First-principles data

According to PBEsol on r2SCAN+rVV10 geometries, (001)-oriented polar orthorhombic Hf0.5Zr0.5O2 (space group Pca2_1) between short-circuited (110)-oriented molybdenum electrodes (8 cation planes thick, ordered alloy, bcc Mo strained to fit the film, abrupt single-domain model, polarization counted from cubic fluorite, with 1/2 O added and 1/2 H added for each outermost cation at its top interface, polarized away from the top interface) (remark: not checked against measurements; includes any change in the interface's reconstruction) has an energy change from the stoichiometric interface (relative to O2 and H2 at 0 K, uncorrected) of -4.41 eV per OH added.
At the RPBE-D3//r2SCAN+rVV10 level, Cr(CO)6 adsorbate on a hydroxylated α-Al2O3(0001) surface with a bridging OH coverage of 15.3 per nm² (molecular adsorbate, areal density 0.73 nm⁻²) (remark: not checked against measurements) shows an adsorption energy (negative if bound) of -0.49 eV.